r2SCAN predicts that Zn interstitial in a-Ta₄N₅ (largest interstitial voids as initial sites, relaxed, arithmetic mean over sites) (remark: a learned potential made the glass) has a Bader charge of Zn (at rest) of 0.47 e, a Bader volume of Zn (at rest) of 12.8 Å³, a magnetic moment of Zn (at rest) of 0.0 μB and a distance from Zn to its nearest atom (at rest) of 2.02 Å.
PBEsol on rescaled r2SCAN geometries predicts that a suspended (001)-oriented film, 1.77 nm in thickness, of tetragonal NbAs (I4₁md) (asymmetric slab of 12 atomic layers, ordered O adlayer (8.3 atoms/nm²) on the Nb-terminated top surface, 300 K, transport along the higher-conductivity in-plane <100> direction) (remark: not checked against measurements) has a ballistic conductance per width of 5.84 G₀/nm, a ballistic conductance per cross-sectional area of 0.258 ×10¹⁵ S/m², a ratio to the bulk's ballistic conductance per area of 4.75, a ratio to the bulk's conductivity (at the same constant relaxation time) of 4.27 and a ratio to the clean film's ballistic conductance (along the same crystal direction) of 0.785.